Calculated properties

AlN, N_Al defect, charge -3, spin 1/2, about C1 symmetry, nucleus: Al with 4 N at 1.81 to 1.90 Å, 2.33 Å from the atom with the most spin / hybrid DFT (HSE06) (remark: the isotropic part lacks core polarization) / principal ²⁷Al hyperfine coupling of smallest magnitude 1.96 MHz / ²⁷Al principal hyperfine constant Aii (middle in magnitude) 3.25 MHz / largest-magnitude principal component of A(²⁷Al) 8.98 MHz
corundum (Al2O3), Fe_Al defect, charge +1, spin 1, about C1 symmetry, nucleus: Al with 6 O at 1.84 to 1.99 Å, 2.81 Å from the atom with the most spin / hybrid DFT (HSE06) (remark: the isotropic part lacks core polarization) / principal ²⁷Al hyperfine coupling of smallest magnitude 4.60 MHz / ²⁷Al principal hyperfine constant Aii (middle in magnitude) 4.61 MHz / largest-magnitude principal component of A(²⁷Al) 8.09 MHz